Calculated properties

At the DFT (r2SCAN) level, the neutral point defect Y_Ga in tetragonal Ga2Y4O [#139] (35-atom supercell) shows an average outward displacement of the defect's nearest neighbors of 0.191 Å and a maximum host-atom displacement Δr_max of 0.373 Å.

According to DFT (r2SCAN), the neutral point defect V_Bi (site 4 of 4) in rhombohedral Bi4Pd5Mg4 [#160] (52-atom supercell) has an average outward displacement of the defect's nearest neighbors of -0.064 Å and a maximum host-atom displacement Δr_max of 0.342 Å.

At the DFT (r2SCAN) level, the neutral point defect Au_V in cubic AuIrV6 [#200] (32-atom supercell) shows an average outward displacement of the defect's nearest neighbors of 0.036 Å and a maximum host-atom displacement Δr_max of 0.171 Å.

At the DFT (r2SCAN) level, a neutral In vacancy in Mg2NbIn [P4/mmm] (32-atom cell) shows an average outward displacement of the defect's nearest neighbors of -0.020 Å and a maximum host-atom displacement Δr_max of 0.100 Å.

According to DFT (r2SCAN), the neutral point defect Ru_Sc in trigonal In3Ru2Sc3 [#157] (24-atom supercell) has an average outward displacement of the defect's nearest neighbors of -0.089 Å and a maximum host-atom displacement Δr_max of 0.290 Å.

According to DFT (r2SCAN), the neutral point defect V_Cu in monoclinic Cu2Pd5Hf [#12] (32-atom supercell) has an average outward displacement of the defect's nearest neighbors of -0.021 Å and a maximum host-atom displacement Δr_max of 0.050 Å.

At the DFT-PBEsol level, a neutral Ag vacancy (next to 2 Ag and 11 Co) in Co5NiAg2 [Cm] (24-atom cell) shows an average outward displacement of the defect's nearest neighbors of -0.045 Å and a maximum host-atom displacement Δr_max of 0.122 Å.

According to DFT (r2SCAN), the neutral point defect V_Ga in triclinic GaAsS3Se [#1] (36-atom supercell) has an average outward displacement of the defect's nearest neighbors of -0.496 Å and a maximum host-atom displacement Δr_max of 1.299 Å.